At the r²SCAN+SOC level, the neutral point defect V_{C} (next to 2 Nb, 2 Ta and 2 Ti) in Ti₂TaNbC₄ (Pmmm, #47) (32-atom host supercell) shows a D(E) averaged from about 0.4 eV below to about 0.4 eV above E_F of 0.283 states/eV per atom.
According to MN15-L, AgCu2Zn3 (P4/mmm) has a D(E) averaged from about 0.4 eV below to about 0.4 eV above E_F of 0.218 states/eV per atom.
At the PET-MAD-S 1.6 (machine-learned potential) level, the point defect As_{Bi} (8-fold site) in CuHf₂Bi₃ (P-4m2, #115) (1 out of 12) shows a substitution energy of -0.93 eV.
According to r2SCAN, a (101)-oriented Sc₃GeN surface (P4/mbm, #127) (7.1 Å thick film) has a theoretical E_g of 0.00 eV.
According to LDA, Ca₄Mg₄SiGe₃ (I4mm, #107) (remark: doubtful: it includes the strain energy of another functional's geometry) has a mixing energy relative to CaMgGe and CaMgSi in the P4/nmm structure of 0.023 meV/atom.
At the BLYP+SOC level, a (001)-oriented MnFe₃Ni₂ surface (C2/m, #12) (5.2 Å thick film) shows a D(E) averaged from about 0.2 eV below to about 0.2 eV above E_F of 0.988 states/eV per atom, a max. atomic spin moment m_s of 3.408 μB and a largest absolute orbital contribution to an atom's magnetic moment of 0.067 μB.
According to LDA, a (100)-oriented LaInOSe₂ surface (P4/nmm, #129) (4.1 Å thick film) has an IP of 5.45 eV.
According to SevenNet-l3i5 (machine-learned potential), a (010)-oriented Au₃O₄ surface (P2₁/c, #14) (13.6 Å thick film) has a γ_surf of 0.49 J/m².